DFT results

Calculations on a two-dimensional crystal of Sn3SSe5 (R3) (1L) with PBE+D3(BJ) yield an average distance from each atom to its closest neighbor of 2.666 Å, an out-of-plane distance between the outermost atoms of 3.214 Å and a lattice parameter a of 6.566 Å. Calculations on the (110) facet of clausthalite (PbSe) (t_film = 13.1 Å) with PBE yield an average distance from each atom to its closest neighbor of 2.907 Å, a film thickness measured between the outermost atomic centers of 11.01 Å and a shortest nearest-neighbor distance of 2.888 Å. With PBE, we obtain for the (001) surface of Pt (Fm-3m) (7.9 Å film) an average distance from each atom to its closest neighbor of 2.764 Å, a film thickness measured between the outermost atomic centers of 5.814 Å and a shortest nearest-neighbor distance of 2.764 Å. With PBE, we obtain for the β-Mn2V2O7 (110) surface (t_film = 5.1 Å) an average distance from each atom to its closest neighbor of 1.791 Å, a film thickness measured between the outermost atomic centers of 4.196 Å and a shortest nearest-neighbor distance of 1.721 Å. Calculations on the orthorhombic PtSi (100) surface (t_film = 11.2 Å) with PBEsol yield an average distance from each atom to its closest neighbor of 2.390 Å, a film thickness measured between the outermost atomic centers of 10.14 Å and a shortest nearest-neighbor distance of 2.343 Å. Calculations on the (001) surface of Mg2ZnO3 (Immm) (18.1 Å film) with PBE yield an average distance from each atom to its closest neighbor of 2.089 Å, a film thickness measured between the outermost atomic centers of 16.63 Å and a shortest nearest-neighbor distance of 2.011 Å. Calculations on the AlV (11-20) surface (P-6m2) (t_film = 5.5 Å) with PBEsol yield an average distance from each atom to its closest neighbor of 2.512 Å, a film thickness measured between the outermost atomic centers of 4.179 Å and a shortest nearest-neighbor distance of 2.391 Å. With PBE, we obtain for the (001) surface of α-NaVO3 (C2/c) (11.2 Å film) an average distance from each atom to its closest neighbor of 1.822 Å, a film thickness measured between the outermost atomic centers of 10.01 Å and a shortest nearest-neighbor distance of 1.633 Å.